DFT results

Within HSE06, Mg incorporated on the Ga sublattice adjacent to the H interstitial in zinc-blende GaAs (F-43m) (charge -1, spin 1/2, about Cs symmetry, nucleus: H with 1 As at 1.71 Å and 1 Mg at 2.08 Å, part of the defect and with the most spin) (remark: this charge is never the stable one; not fully relaxed) is found to have an isotropic ¹H HFCC a_iso of 420 MHz, a ¹H anisotropic hyperfine constant b (A∥ = a + 2b) of -1.05 MHz, a Voronoi spin population of the atom of 0.234 electrons and a site-projected net spin of s character (PAW sphere) of 0.109 electrons.
Y incorporated on the Zr sublattice adjacent to the H interstitial in ZrSiO4 (I4_1/amd) (charge -1, spin 1/2, about C1 symmetry, nucleus: H with 1 O at 0.98 Å and 1 Zr at 2.55 Å, part of the defect, 2.55 Å from the atom with the most spin) was studied in HSE06 (remark: this charge is never the stable one), where its isotropic ¹H HFCC a_iso equals 6.77 MHz, its ¹H anisotropic hyperfine constant b (A∥ = a + 2b) equals 4.67 MHz, its Voronoi spin population of the atom equals 0.019 electrons, its site-projected net spin of s character (PAW sphere) equals 0.001 electrons and its site-projected net spin of p character (PAW sphere) equals 0.001 electrons.
Within DD-PBE0 on HSE06 geometries, N on O's site next to interstitial H in HfO2 (Pca21) (charge +1, spin 1/2, on the O site with 3 Hf at a mean 2.10 Å, about C1 symmetry, nucleus: H with 1 N at 1.02 Å and 1 Hf at 2.56 Å, part of the defect, 1.02 Å from the atom with the most spin) (remark: this charge is never the stable one; the electron may be partly the host's own) is found to have an isotropic ¹H HFCC a_iso of -30.9 MHz, a ¹H anisotropic hyperfine constant b (A∥ = a + 2b) of 23.1 MHz and a Voronoi spin population of the atom of 0.032 electrons.